Calculated properties

1. 4H-SiC in P63mc, O on C's site next to S on C's site, 4H polytype, charge +1, spin 1/2, on the hexagonal site of C and the hexagonal site of C, about C1 symmetry, nucleus: Si with 3 C at 1.83 to 1.85 Å and 1 S at 2.18 Å, 3.05 Å from the atom with the most spin: PBEsol on HSE06 geometries (remark: probably depends on the cell's size; sensitive to the k-mesh) net spin on the atom (in its Voronoi cell) 0.055 electrons
2. shorted BaTiO3-based FeCAP (P4mm phase, (001) orientation) with Al(001) electrodes, 16 cation planes thick, ending in TiO2 below and BaO above, fcc Al strained to fit the film, started as one domain, polarized toward the top interface, polarity named as it started, at the interface that the polarization points away from: r2SCAN+rVV10 (remark: not checked against measurements; the film split into two opposed domains, so its polarization and field are only means; an electrode reconstructed) distance from the film's outermost cations to the electrode's first plane 2.11 Å, buckling of the electrode's first plane 0.00 Å, Bader charge of the nearer half of the electrode 6.26 e/nm², mean Bader charge of the film's outermost O -1.47 e, greatest height of the film's O beyond its outermost cations 0.23 Å
3. m-ZrO2, Cl(O)–C(O), charge -2, spin 1/2, on the O site with 4 Zr at a mean 2.21 Å and the O site with 3 Zr at a mean 2.09 Å, about C1 symmetry, nucleus: Cl with 3 Zr at 2.41 to 2.64 Å, 2 O at 2.63 to 2.69 Å and 1 C at 2.72 Å, part of the defect, 2.41 Å from the atom with the most spin: HSE06 (remark: the isotropic part lacks core polarization; in a test radical the isotropic part was over 25% off the all-electron value) principal ³⁵Cl hyperfine value (smallest in size) -2.21 MHz, principal ³⁵Cl hyperfine value (middle in size) -2.87 MHz, principal ³⁵Cl hyperfine value (largest in size) -3.77 MHz
4. amorphous ternary oxide containing indium and zinc in a mole ratio of 5 to 1, In atom (neighbours O at 2.06, 2.10, 2.12, 2.14 and 2.32 Å; nearest metal In at 3.16 Å; 2.47 Å from the defect) at an O vacancy (charge +2; the missing O was bonded to 3 In; nearest metals In at 2.3 Å, In at 2.5 Å, In at 2.8 Å, In at 3.2 Å and In at 3.2 Å): r2SCAN (remark: not checked against measurements; a learned potential made the glass; without the cell's charged background, about 0.2 eV higher per unit of positive charge; with the core hole its sign may differ) initial-state In 1s binding-energy shift (relative to its element's mean in the defect-free film) 0.65 eV, initial-state In 1s binding-energy shift (relative to the same atom without the defect) 0.48 eV
5. amorphous In-Zn oxide (In:Zn = 1:5), Zn atom (bonded to 4 O; 1.73 Å from the defect) at an O vacancy (charge +2; the missing O was bonded to 1 In and 3 Zn; nearest metals Zn at 1.7 Å, Zn at 1.9 Å, Zn at 2.5 Å, In at 2.7 Å and Zn at 3.3 Å): HSE06 on r2SCAN geometries (remark: such values missed their lab check; a learned potential made the glass; includes a lasting rearrangement of the glass) quadrupole coupling C_Q of ⁶⁷Zn 11.0 MHz
6. the aqueous conversion of [MoO2(C2HO4)2(H2O)] (octahedral, singlet, ligand bound by 3 carboxyl O, protonated at carboxyl O ×2) to [MoO2(C2HO4)2(H2O)2] (octahedral, singlet, ligand bound by 2 carboxyl O, protonated at carboxyl O ×2), balanced by liquid water; ligand, in any protonation state: oxalate: ωB97M-V/SMD//B3LYP-D4 with 12 explicit outer waters and a learned potential's vibrations (remark: not checked against measurements; unsure by about 10 kJ/mol) standard Gibbs energy change at 25 °C 14.0 kJ/mol
7. bilayer of α-In2Se3-type Ga2Te3 (fourfold side down) on α-In2Se3-type Ga2Te3 (fourfold side up) in AcBbA BaAcB stacking, atomic planes listed from the bottom, A/B/C for anions and a/b/c for cations: rev-vdW-DF2 (remark: not checked against measurements; rough, as the gap is nearly or fully closed; a layer's own planes slip at some shifts, so it may keep its form only by symmetry) interlayer shear mode of rigid layers 10.4 cm-1, interlayer breathing mode of rigid layers 19.2 cm-1
8. gaseous Rh(SiClF2)Cl2: PBE0-D3(BJ)//ωB97X-D3(BJ) energy of the singlet relative to the triplet 10.2 kJ/mol